Calculated properties

With HSE06+D3(BJ), we obtain for VW3Se8 [Pmm2] (-1.5% biaxial strain in the (010) plane, other dimensions held) a mean density of states in a window of roughly ±0.4 eV centred on E<sub>F</sub> of 0.171 states/eV per atom.